Simulation summary

According to r²SCAN+rVV10, the Fe_i defect in magnesium cadmium telluride MgCd3Te4 (P-43m, no. 215) has a binding energy of an extra iron atom to the host lattice of -3.29 eV, an effective volume of one added iron atom of 19.9 Å³ and a ΔM_tot of the cell on adding one Fe atom of 2.59 μ_B.
According to r²SCAN, the Fe_i defect in hafnium zirconium nitride Hf5ZrN5 (C2/m, no. 12) has a binding energy of an extra iron atom to the host lattice of -3.14 eV, an effective volume of one added iron atom of 12.0 Å³ and a ΔM_tot of the cell on adding one Fe atom of 0.00 μ_B.